Calculated properties

r2SCAN ΔSCF on r2SCAN+rVV10 geometries gives a surface N atom (bonded to 2 H and Si, and to Al of the adsorbate; donating an H bond to N; level with the adsorbate-free surface's top heavy atom) beside intact adsorbed AlHMe2 on β-Si$_{3}$N$_{4}$ (0001) with surface densities of 6.0 nm⁻² for NH$_{2}$ and 6.0 nm⁻² for NH (surface concentration Γ = 0.67 nm⁻²) (remark: its lab check passed, but had no case like this) an E$_{B}$(N 1s) (adsorbate-free surface E$_{vac}$ = 0, calibrated to one experimental line) of 402.85 eV, a N 1s core-level shift with respect to the substrate line of 2.43 eV, an initial-state contribution to the N 1s core-level shift relative to the substrate peak of 1.65 eV and a N 1s final-state shift vs. the substrate line of 0.78 eV.
PBEsol ΔSCF on r2SCAN+rVV10 geometries gives an N atom (in C6H16N, which has no bond to the surface; bonded to H and 3 C; donating an H bond to O) of reacted NEt3 (turned into C6H16N (with H from the slab, with no bond to the surface)) on OH-terminated amorphous SiO$_{2}$ (4.1 OH nm⁻²) (surface concentration Γ = 0.69 nm⁻²) (remark: its lab check passed, but had no case like this; one small patch, and a learned potential made the glass; the surface is metastable, as it has a lower form; other products may be lower) an E$_{B}$(N 1s) (adsorbate-free surface E$_{vac}$ = 0, calibrated to one experimental line) of 406.97 eV.